We ran band alignment (HSE06, as a correction to r2SCAN+rVV10) on an AsP3S6(001) slab (P21/m, #11) (remark: about 0.4 eV less on a face of like energy) and found that its limiting overpotential available for splitting neutral water on the most stable crystal face at the HSE06 level is 0.87 eV.